Computed values

Ba2IrZnO6 in Fm-3m, S substituting for O, 4.17% S / r2SCAN meta-GGA (remark: not the ground state) / cell parameter a 8.182 Å / ⟨d$_{NN}$⟩ (dopant site, 2-fold coordination) 2.244 Å / lattice volume change on a per-atom basis 3.202 %